At the HSE06 level, HfTi2TaN4 in P3m1 shows a density of states within about 0.4 eV of the Fermi energy of 0.284 states/eV per atom.

According to HSE06, Au replacing Pt (next to 8 Pt and 4 Sc) in ScPt5Pd2 in C2/m (1/20 substitution) has a density of states within about 0.4 eV of the Fermi energy of 0.676 states/eV per atom.

According to r2SCAN+D3(BJ), TiPtS4 in P-3m1 has a density of states within about 0.4 eV of the Fermi energy of 0.145 states/eV per atom.

According to vdW-DF3-opt1, a neutral C vacancy (next to 6 Mo) in NbMo3Al2C2 in P3m1 (32-atom cell) has a density of states within about 0.4 eV of the Fermi energy of 0.468 states/eV per atom.

At the r2SCAN level, Cd substituting for Zn (next to 8 Sc and 6 Zn) in Sc5FeZn4 in P4/mmm (1 in 16) shows a density of states within about 0.4 eV of the Fermi energy of 0.697 states/eV per atom.

According to HSEsol, CrB-type nickel monoboride has a density of states within about 0.4 eV of the Fermi energy of 0.185 states/eV per atom.

At the PBEsol level, PdCu4Sb in F-43m shows a density of states within about 0.4 eV of the Fermi energy of 0.415 states/eV per atom.

According to PBEsol, a neutral Ge antisite on the Si site (site 2 of 8) in Sn3Ge3Si8 in P1 (42-atom host supercell) has a density of states within about 0.4 eV of the Fermi energy of 0.074 states/eV per atom.

According to r2SCAN, Ta2RuRhGaAl in Amm2 has a density of states within about 0.4 eV of the Fermi energy of 0.421 states/eV per atom, a Hill shear modulus of 66.83 GPa, a modulus of elasticity (Hill average) of 181.7 GPa, a formation energy referenced to the P-6m2 phases of Ta2Rh2GaAl and Ta2Ru2GaAl of -15.65 meV atom⁻¹, a Poisson's ratio νH in the Hill approximation of 0.360 and a longitudinal acoustic velocity (polycrystalline average) of 5.014 km/s.

According to r2SCAN, SrPdGe3 in I4mm has a density of states within about 0.4 eV of the Fermi energy of 0.320 states/eV per atom.

At the r2SCAN level, Sc4GaTe2Se in P2/m shows a density of states within about 0.4 eV of the Fermi energy of 0.384 states/eV per atom.

At the HSE06 level, Ag2Cu2Al in P3m1 shows a density of states within about 0.4 eV of the Fermi energy of 0.226 states/eV per atom.

According to OFR2, a neutral Au antisite on the Si site in YAuSi in P63/mmc (24-atom host supercell) has a density of states within about 0.4 eV of the Fermi energy of 0.470 states/eV per atom.

At the PBEsol level, Sb substituting for Si (4-fold site) in IrNiSi4 in R-3m (1 in 16) shows a density of states within about 0.4 eV of the Fermi energy of 0.267 states/eV per atom.

According to LDA, a neutral missing Sc atom in Mg7Sc in I4/mmm (72-atom host supercell) has a density of states within about 0.4 eV of the Fermi energy of 0.576 states/eV per atom.

At the HSE06 level, In replacing Ta (7-fold site) in Ta3B4 in Immm (x_In = 16.7%) shows a density of states within about 0.4 eV of the Fermi energy of 0.183 states/eV per atom.